DFT results

* intermetallic CaLaNiCu (space group Amm2, #38), (010) face, thickness t = 5.9 Å: HSE density of electronic states g(E) within roughly 0.2 eV on either side of the Fermi level 0.606 states/eV per atom
* intermetallic WIr (space group P4/mmm, #123), (110) face, thickness t = 11.7 Å: HSE density of electronic states g(E) within roughly 0.2 eV on either side of the Fermi level 0.474 states/eV per atom
* SrCaAg (space group I4mm), (100) surface, 5.7 Å film: r²SCAN density of electronic states g(E) within roughly 0.2 eV on either side of the Fermi level 0.789 states/eV per atom
* cobalt silicide Co2Si3 (space group P-3m1, #164), (0001) face, thickness t = 18.5 Å: HLE17 density of electronic states g(E) within roughly 0.2 eV on either side of the Fermi level 0.313 states/eV per atom, degree of spin polarisation around EF 21.56 %, maximum local spin moment 0.589 μ_B
* intermetallic ZrAu (space group P4/mmm, #123): HSE density of electronic states g(E) within roughly 0.2 eV on either side of the Fermi level 0.884 states/eV per atom, average Fermi velocity 6.191 10⁵ m/s
* intermetallic Mg4In3Ga (space group P4/mmm, #123), (110) face, thickness t = 9.1 Å: GGA-PBEsol density of electronic states g(E) within roughly 0.2 eV on either side of the Fermi level 0.467 states/eV per atom
* intermetallic BaCaAg2Zn2 (space group P-3m1, #164): GGA-PBEsol density of electronic states g(E) within roughly 0.2 eV on either side of the Fermi level 0.612 states/eV per atom, VRH shear modulus G 13.97 GPa, aggregate Young's modulus Y (VRH) 37.76 GPa, C11 72.58 GPa, C12 39.96 GPa, C13 30.58 GPa
* intermetallic Pd5Sn (space group C2/m, #12), (100) face, thickness t = 16.5 Å: HSE density of electronic states g(E) within roughly 0.2 eV on either side of the Fermi level 0.337 states/eV per atom
* intermetallic Ba2Zn (space group I4/mcm, #140), (101) face, thickness t = 5.5 Å: GGA-PBEsol density of electronic states g(E) within roughly 0.2 eV on either side of the Fermi level 1.715 states/eV per atom
* thorium germanide Th2Ge (space group I4/mcm, #140): r2SCAN+rVV10 density of electronic states g(E) within roughly 0.2 eV on either side of the Fermi level 0.614 states/eV per atom
* Sc2BiO (space group P4/nmm): GGA-PBEsol density of electronic states g(E) within roughly 0.2 eV on either side of the Fermi level 0.442 states/eV per atom, VRH shear modulus G 35.76 GPa, aggregate Young's modulus Y (VRH) 95.40 GPa, C11 149.3 GPa, C12 126.8 GPa, C13 32.01 GPa
* intermetallic MgZrSn (space group P4/nmm, #129), (001) face, thickness t = 7.8 Å: TM density of electronic states g(E) within roughly 0.2 eV on either side of the Fermi level 0.842 states/eV per atom
* InBi, (010) film, about 8 Å thick (on the ordered crystal's own axes), with Al for the outermost In: HSE (remark: doubtful) density of electronic states g(E) within roughly 0.2 eV on either side of the Fermi level 0.421 states/eV per atom
* intermetallic Zr2NbPd (space group P4/mmm, #123), (110) face, thickness t = 4.7 Å: r2SCAN+SOC (remark: doubtful) density of electronic states g(E) within roughly 0.2 eV on either side of the Fermi level 1.221 states/eV per atom
* intermetallic PtAg3, (010)-oriented film, roughly 8 Å in thickness, a {110} face of the cubic parent, outermost silver substituted with cadmium: HSE density of electronic states g(E) within roughly 0.2 eV on either side of the Fermi level 0.314 states/eV per atom
* intermetallic Y2ScIn2 (space group P4/mbm, #127): GGA-PBEsol density of electronic states g(E) within roughly 0.2 eV on either side of the Fermi level 0.966 states/eV per atom
* intermetallic RuCoNiAl, (100)-oriented film, approximately 7 Å thick, with Pt on the outermost Al sites: GGA-PBEsol density of electronic states g(E) within roughly 0.2 eV on either side of the Fermi level 1.542 states/eV per atom, degree of spin polarisation around EF -32.79 %, maximum local spin moment 1.697 μ_B
* intermetallic Fe2PtNi (space group I4/mmm, #139), (100) face, thickness t = 5.5 Å: r²SCAN density of electronic states g(E) within roughly 0.2 eV on either side of the Fermi level 0.903 states/eV per atom, degree of spin polarisation around EF -66.60 %, maximum local spin moment 3.361 μ_B
* strontium gold copper silicide SrAuCuSi2 (space group I-4m2, #119), (100) face, thickness t = 6.4 Å: WC (remark: doubtful) density of electronic states g(E) within roughly 0.2 eV on either side of the Fermi level 0.380 states/eV per atom
* ZrBi (space group P4/nmm): r²SCAN density of electronic states g(E) within roughly 0.2 eV on either side of the Fermi level 0.546 states/eV per atom, average Fermi velocity 5.358 10⁵ m/s
* intermetallic Sc2RhGa3 (space group P63/mmc, #194), (10-10) face, thickness t = 9.1 Å: GGA-PBEsol density of electronic states g(E) within roughly 0.2 eV on either side of the Fermi level 0.576 states/eV per atom
* intermetallic Ir2PdSn4 (space group R-3m, #166), (10-11) face, thickness t = 10.8 Å: vdW-DF density of electronic states g(E) within roughly 0.2 eV on either side of the Fermi level 0.578 states/eV per atom
* MnPt4Ni5 (space group P4/m), (110) surface, 8.4 Å film: GGA-PBEsol density of electronic states g(E) within roughly 0.2 eV on either side of the Fermi level 1.567 states/eV per atom
* Mg3Ru (space group I4/mmm): r²SCAN density of electronic states g(E) within roughly 0.2 eV on either side of the Fermi level 0.665 states/eV per atom
* Mg3Y3RhPd2 (space group P-62m), (10-10) surface, 19.0 Å film: optPBE-vdW density of electronic states g(E) within roughly 0.2 eV on either side of the Fermi level 0.737 states/eV per atom
* Cu2Sb2S5 (space group C2/m), sheet, 1 layer: r2SCAN+D3(BJ)-ATM+SOC density of electronic states g(E) within roughly 0.2 eV on either side of the Fermi level 0.535 states/eV per atom
* intermetallic Hf4RhCu (space group P4/mmm, #123), (110) face, thickness t = 9.0 Å: r2SCAN+SOC density of electronic states g(E) within roughly 0.2 eV on either side of the Fermi level 0.718 states/eV per atom
* intermetallic V3Mo2Ru (space group P4/mmm, #123): r2SCAN+SOC density of electronic states g(E) within roughly 0.2 eV on either side of the Fermi level 0.651 states/eV per atom
* θ-TaN, (11-20) face, thickness t = 5.9 Å: r2SCAN+rVV10 density of electronic states g(E) within roughly 0.2 eV on either side of the Fermi level 0.540 states/eV per atom
* intermetallic CaSc2Pd2 (space group P4/mbm, #127), (100) face, thickness t = 7.8 Å: GGA-PBEsol density of electronic states g(E) within roughly 0.2 eV on either side of the Fermi level 0.966 states/eV per atom
* Ag2V3S6Se (space group P-62m), (10-10) surface, 14.1 Å film: DFT-LDA density of electronic states g(E) within roughly 0.2 eV on either side of the Fermi level 0.292 states/eV per atom
* AuSnAs (space group P3m1): BEEF-vdW density of electronic states g(E) within roughly 0.2 eV on either side of the Fermi level 0.491 states/eV per atom, average Fermi velocity 8.996 10⁵ m/s